Calculated properties

Calculations on the reaction Ti(N(CH3)2)2Cl2* → Ti(N(CH3)2)Cl2* + N(CH3)2* on Si-terminated C54-TiSi2(111) precovered with 5.1 I per nm² (1.36 nm² cell) with RPBE//rev-vdW-DF2 (remark: the surface itself rearranges; only an estimate, as no saddle converged; it binds differently on the clean surface) yield a coverage-induced shift of the transition-state energy from its clean-surface value, both relative to the gas phase of 1.98 eV.

With PBEsol on r2SCAN geometries, we obtain for molybdenum diffusing by the vacancy mechanism in Al1 C1 V2 in P6_3/mmc (substitutional on the Al site, paired with V_Al) (remark: the same calculation in r2SCAN missed its lab check) an activation energy of diffusion at a fixed vacancy concentration of 1.24 eV.

With r2SCAN+rVV10, we obtain for a vacuum-separated Hf0.5Zr0.5O2 (001) slab containing 6 cation planes and constructed from the non-centrosymmetric orthorhombic structure (space group Pca2_1) (P along c, Hf and Zr in alternate planes, 1×2 periodicity, 2 OH⁻ on the positive polar surface and 2 H⁺ on the negative polar surface, doping 2 In_Hf and 1 V_O per 53 Å², dopant sites in the top cation layer of the negative polar surface) (remark: not checked against measurements; includes a lasting rearrangement of the host) a mean doping-induced bond-vector change in cation layer 1 from the positive polar face of 0.00 Å, a mean doping-induced bond-vector change in cation layer 2 from the positive polar face of 0.01 Å, a mean doping-induced bond-vector change in cation layer 3 from the positive polar face of 0.02 Å, a mean doping-induced bond-vector change in cation layer 4 from the positive polar face of 0.06 Å, a mean doping-induced bond-vector change in cation layer 5 from the positive polar face of 0.21 Å and a mean doping-induced bond-vector change in cation layer 6 from the positive polar face of 0.67 Å.

With a mean-field microkinetic model on r2SCAN+rVV10//rev-vdW-DF2 (worse than guessing on published processes), we obtain for thermal ALD of Ru on Ru(0001) from Ru(hfac)2(CO)2, then O3, then H2 (doses: 10 Pa for 2 s then 100 Pa for 10 s then 100 Pa for 10 s, with 5 s purges, hfac: hexafluoroacetylacetonate) (remark: this model missed its lab check; the model has no sink for the precursor's carbon, so any that stays limits growth; no growth of Ru, with solid RuO2 favoured; that may be false, as this functional puts deposition too far uphill) a net growth per cycle (GPC) of Ru at 100 °C of 0.00 atoms/nm².

With r2SCAN on HSE06 geometries, we obtain for F on O's site next to Ti on Zr's site in monoclinic ZrO2 in P21/c (charge 0, spin 1/2, on the O site with 3 Zr at a mean 2.09 Å, about C1 symmetry, nucleus: Zr with 7 O at 2.07 to 2.26 Å, 3.41 Å from the atom with the most spin) (remark: not checked against measurements) a ⁹¹Zr nuclear quadrupole coupling constant (NQCC) of -20.4 MHz.

Calculations on the splitting of the Si–Br bond in Si(SiH3)3–Br (a cluster mimicking Si after halogen-based etching) by molecular water under aqueous conditions (no additional explicit waters, 1 M etchant, direct pathway without adduct formation) with DLPNO-CCSD(T)/CBS//B3LYP-D4 plus ωB97M-V/SMD solvation (remark: this method missed its lab check; the change with temperature is unreliable; rough, as its top isn't a saddle) yield a log₁₀(k_TST/s⁻¹) per bond (pure H₂O, 80 °C) of -5.2 and a log₁₀(k_TST/s⁻¹) per bond (pure H₂O, 160 °C) of -2.6.

Calculations on gaseous RhF3 with ωB97M-V//ωB97X-D3(BJ) yield a ground-state spin multiplicity (2S+1) of 3.

Calculations on Sc/F co-doped BaTiO3 perovskite (1 Sc replacing Ti and 1 F replacing O per 8 f.u.) (energetically preferred among the configurations studied, no residual stress, space group No. 8 (Cm), a ≤ b ≤ c (pseudocubic), monodomain at 0 K with strain held fixed) with r2SCAN+rVV10 with PBEsol's Born charges and ε∞ (remark: this method missed its lab check; the cell is polar, so this may be a frozen ferroelectric's response) yield a smallest principal value of the zero-frequency dielectric tensor of 24.7, a principal static dielectric constant ε_2 (ε_1 ≤ ε_2 ≤ ε_3) of 47.2 and a largest principal zero-frequency dielectric constant of 57.9.

Calculations on solid Pt(C9H5F5NO)2 (C9H5F5NO has SMILES [O-]C(=Cc1ccccn1)C(F)(F)C(F)(F)F) (molecular crystal, P21/c symmetry, primitive-cell Z = 2, hypothetical structure with the Pd analogue as template) with PBE0-D4//rev-vdW-DF2 (remark: the same calculation in rev-vdW-DF2 missed its lab check on differences between like compounds) yield an enthalpy change on sublimation at 298 K of 144.9 kJ/mol.

Calculations on silicon at the arsenic position next to tellurium at the arsenic position in As1 Ga1 (charge 0, Cs symmetry, local vibrational mode: the 3rd highest of 3, mainly a stretch of Ga-Si) with DFT-r2SCAN yield a harmonic vibrational wavenumber of 388 cm-1, a harmonic vibrational frequency (64-site supercell, single k-point) of 380 cm-1 and a harmonic wavenumber for ²⁸Si → ³⁰Si isotopic substitution at the Si atom of the defect of 378 cm-1.

Calculations on the BCl(NiPr2) + Cl⁺ + 2e⁻ channel in the electron ionization of gas-phase BCl2(NiPr2) with B2GP-PLYP-D3(BJ)//ωB97X-D3(BJ) (remark: not checked against measurements) yield a thermochemical threshold at 0 K of 17.87 eV.

Calculations on the ligand transfer F* + SiF2Cl2 → Cl* + SiF3Cl, which hands Cl to a top Si atom (originally bonded to 3 O and 1 F) on α-cristobalite SiO2(101) with 4.9 F per nm² (1.63 nm² cell) with HSE06-D3(BJ)//r2SCAN+rVV10 (remark: r2SCAN+rVV10 missed its lab check on barriers) yield an activation barrier relative to the adsorbed state of 2.03 eV, a ΔE_TS (relative to the separated reactants) of 1.65 eV, a reverse barrier from the adsorbed products of 1.93 eV and an overall activation energy with desorption included, taken as the largest climb from any state to a later one of 2.03 eV.

With PBEsol on HSE06 geometries, we obtain for an O vacancy (charge 0; 6.5 Å into the amorphous InGa3Zn2O8 from the interface; nearest its centre are Zn at 1.5 Å, Ga at 1.6 Å and O at 2.3 Å) in a stack of a-Al2O3/a-InGa3Zn2O8 stack (remark: atoms' shifts narrowly missed their lab check; one small model of the interface) an initial-state In 3d XPS shift produced by the defect at a single atomic site 2.9 Å from its center of 0.37 eV, an initial-state O 1s XPS shift produced by the defect at a single atomic site 3.0 Å from its center of -0.63 eV, an initial-state O 1s XPS shift produced by the defect at a single atomic site 3.1 Å from its center of 0.10 eV, an initial-state Zn 2p XPS shift produced by the defect at a single atomic site 3.2 Å from its center of -0.04 eV, a change in O 1s binding energy on introducing the defect (initial-state model, 2-atom average at 3.2 Å from the defect centre) of 0.14 eV and an initial-state Ga 2p XPS shift produced by the defect at a single atomic site 3.2 Å from its center of -0.08 eV.

Calculations on the decomposition of SiH2Cl2* to SiHCl2* + H* over silicon-terminated Mo3Si(110) with preadsorbed molybdenum (17.7 atoms/nm²) (supercell area of 1.35 nm²) with optB88-vdW//rev-vdW-DF2 (remark: not checked against measurements; an adsorbed state may be short-lived; it may split as it lands) yield a surface reaction energy ΔE, each adsorbate in its own cell of -2.46 eV.

Calculations on an O atom (of a hydroxyl; neighbours Zn at 1.88 Å (which has 4 O), In at 2.11 Å (6 O); H at 0.980 Å; 0.98 Å from the defect) at interstitial H (charge -1; as a hydroxyl; nearest metals Zn at 2.3 Å, Ga at 2.5 Å, In at 2.7 Å, In at 3.0 Å and Ga at 3.1 Å) in amorphous In-Ga-Zn oxide (In:Ga:Zn = 2:3:1) with LAK ΔSCF on r2SCAN geometries (remark: a learned potential made the glass; it may ionize in a larger cell; metals trap two of the electrons, and in HSE06 such forms are almost never as stable as charge +1; includes a lasting rearrangement of the glass; without the cell's charged background, about 0.2 eV higher per unit of positive charge) yield a ΔE_B(O 1s) with respect to the pristine-film O average of 0.80 eV.

With ωB97M-V/SMD//B3LYP-D4, we obtain for the first transition state in the aqueous cleavage of the Ge-O bond of Ge(GeH3)2(OH)-OGeH3 (a cluster model of germanium's native oxide) by HF2⁻ (3 further explicit waters, etchant at 1 mol/L, associative path; at this point: Ge-F forms and H transfer) a Wiberg bond order (WBO) of the germanium–oxygen bond to the leaving group of 0.68, an IAO-derived charge of the germanium center of 0.90 e, an IAO partial charge of the leaving oxygen atom of -0.86 e and a Wiberg bond index of the forming Ge–F bond of 0.07.

Calculations on scission of surface-bound SiCl3OCH(CH3)2 into surface-bound CH3CH(CH3)O and SiCl3 on the Si/Ti termination of Ti5Si3(0001) with harmonic transition-state theory on rev-vdW-DF2 (remark: this method missed its lab check on barriers; the program warned about an electronic state; only an estimate, as no saddle converged) yield a log10 of the forward rate coefficient in s⁻¹ at 200 °C of 3.4, a log10 of the forward rate coefficient in s⁻¹ at 300 °C of 5.1, a log10 of the forward rate coefficient in s⁻¹ at 400 °C of 6.3, a log10 of the site-normalized backward rate constant in s⁻¹ at unit coverages, 300 °C of -12.3 and a log10 γ at 300 °C, γ = reaction probability per gas-surface collision of 0.0.

With r2SCAN with HSE06 band edges, we obtain for nickel at the aluminum position in CuAu-ordered GaAlAs2 in P-4m2 (ordered alloy, at the chemical-potential limit that minimizes the defect formation energy, μ_Ni = -0.36 eV and μ_Al = -1.02 eV referenced to the elements) (remark: an unsure finite-size correction; not checked against measurements) a formation energy at the VBM for charge state -3 of 6.11 eV.

Calculations on hydrolysis of the Zn–Te bond in the ZnTe cluster model Zn(OH)(H2O)2-TeH by H2O in aqueous solution (neat H₂O, hydrolytic route, 3 added explicit H₂O) with r2SCAN-D4/SMD//B3LYP-D4 (remark: this method missed its lab check; the change with temperature is unreliable; the vibrations don't confirm a saddle; the metal has fewer neighbors than in many solids, so may react far more easily than its film; the metal may hold too few waters; ωB97M-V's barriers on metals are below measured ones) yield a log₁₀(k_TST/s⁻¹) per bond (pure H₂O, 80 °C) of 5.3 and a log₁₀(k_TST/s⁻¹) per bond (pure H₂O, 160 °C) of 5.6.

With DFT-PBEsol, we obtain for diffusion of the interstitial Cu along the Σ17 (410)[001] symmetric tilt grain boundary in rock-salt TiN (remark: not checked against measurements; not relaxed in its magnetic state) a defect segregation energy, E_seg, from the TiN bulk to the boundary (negative for attraction) of -7.24 eV.

With rev-vdW-DF2, we obtain for the reaction SiH3CH3* → CH3* + SiH3* on Si-terminated CoSi2(111) precovered with 5.4 CH3 per nm² (supercell area of 1.12 nm²) (remark: this method missed its lab check on clean surfaces' barriers; the surface itself rearranges; the layer rearranges into a lower form than its reference) a reverse barrier referenced to the products adsorbed separately of 2.63 eV.

Calculations on N on O's site next to N on O's site in monoclinic HfO2 in P21/c (on the O site with 4 Hf neighbours at a mean 2.20 Å and the O site with 4 Hf neighbours at a mean 2.20 Å, net spin 0 μB at charge 0 and 1 μB at charge -1, in a metastable form at charge 0) with HISS + one-dimensional multiphonon theory with HSE06 coupling (remark: one charge is never the lowest (negative U); a lower electronic state was found; the carrier changes its orbital on the way; from an extrapolated curve; other routes probably dominate; such values missed their lab check badly, and real capture can be far faster) yield a σ_n (direct multiphonon, 300 K, q = 0) of 3.1e-19 cm².

Calculations on the surface dissociation step AlH2Cl* + * → AlHCl* + H* on Al/Ru-terminated RuAl(110) with optB88-vdW//rev-vdW-DF2 (remark: this method puts whole depositions too far uphill) yield a surface reaction energy ΔE, each adsorbate in its own cell of 0.03 eV.

With RPBE on rescaled rev-vdW-DF2 geometries, we obtain for a layer of atomic F on the ferromagnetic Ni(111) surface (10.5 F atoms per nm²) (remark: the same calculation in rev-vdW-DF2 missed its lab check on pure metals) a ⟨E_ads⟩ per F, reference HF(g) − ½ H2(g), negative if exothermic of 0.16 eV.